DFT results

Sr₂TlInBrCl₅ (P1, No. 1) / PBEsol (remark: doubtful) / average electron effective mass 0.91 m₀
PbCd₂S₃ (Imm2, No. 44) / PBEsol / average electron effective mass 0.63 m₀
MgLu₂SnO₆ (R-3, No. 148) / HSE06 / average electron effective mass 0.37 m₀
InGaAl₃Sb₅ (R3m, No. 160) / r2SCAN / average electron effective mass 0.07 m₀
CsNaH2I4 (I422) / r2SCAN / average electron effective mass 0.37 m₀
BaGeP₂ (I-42d, No. 122) / LDA (remark: doubtful: the gap is so narrow that the bands may be inverted) / average electron effective mass 0.32 m₀
Mo₂OF₈ (C2/m, No. 12) / r2SCAN+rVV10 (remark: doubtful) / average electron effective mass 3.14 m₀
GaAl₂B₂As₅ (R3m, No. 160) / TPSS / average electron effective mass 0.22 m₀
Ga₂AlP₂Sb (I-4m2, No. 119) / SCAN / average electron effective mass 0.12 m₀
Ba₂CaSnS₄ (P2/m, No. 10) / PBEsol (remark: doubtful) / average electron effective mass 0.45 m₀
B₄P₂AsSb (P3m1, No. 156) / r2SCAN (remark: doubtful: the gap is so narrow that the bands may be inverted) / average electron effective mass 0.36 m₀
Cs₄Na₄PoTe₃ (I4mm, No. 107) / PBEsol / average electron effective mass 0.21 m₀
K2AlTlI6 (R3) / PBEsol / average electron effective mass 0.49 m₀
SrPb₂F₆ (Immm, No. 71) / r2SCAN / average electron effective mass 0.76 m₀
KCa₂TaO₅ (Immm, No. 71) / r2SCAN+D3(BJ)-ATM / average electron effective mass 1.19 m₀
Ca₃Se₂Te (P-3m1, No. 164) / PBEsol / average electron effective mass 0.36 m₀
Cs₃Rb₂LiSb₂ (R-3m, No. 166) / N12 / average electron effective mass 0.13 m₀
KIn₃F₄ (Pm, No. 6) / mBJ / average electron effective mass 0.62 m₀
Sc₂Hf₂O₇ (C2/m, No. 12) / PBEsol (remark: doubtful) / average electron effective mass 0.62 m₀
Al₆AsN₅ (P31m, No. 157) / r2SCAN / average electron effective mass 0.28 m₀
Cd₅ZnSTe₅ (P3m1, No. 156) / TM / average electron effective mass 0.10 m₀
RbAg₂CuS₂ (I4/mmm, No. 139) / r2SCAN / average electron effective mass 0.24 m₀
LiZrPtIn (F-43m, No. 216) / r2SCAN / average electron effective mass 1.29 m₀
Na₂HgSiS₂Se₂ (Fmm2, No. 42) / mTASK / average electron effective mass 0.29 m₀
Al₄PAs₃ (P-4m2, No. 115) / PBEsol / average electron effective mass 0.30 m₀
Pb2ZnO2BrCl (Cm) / rVV10+U / average electron effective mass 0.44 m₀
SrAl2Ge2O8 (P-3) / r2SCAN / average electron effective mass 0.44 m₀
Al₆P₂As₃Sb (P-4m2, No. 115) / r2SCAN+D3(BJ)-ATM+SOC (remark: doubtful) / average electron effective mass 0.35 m₀
GaVO₄ (gallium vanadate) (Cmcm, No. 63) / SCAN+rVV10 (remark: doubtful) / average electron effective mass 3.30 m₀
Cd2Zn2SeS3 (C2) / PBEsol / average electron effective mass 0.12 m₀
CsBeP (P6₃/mmc, No. 194) / TPSS / average electron effective mass 0.31 m₀
BeAl₂Te₂Se₂ (P1, No. 1) / r2SCAN+rVV10 (remark: doubtful) / average electron effective mass 0.42 m₀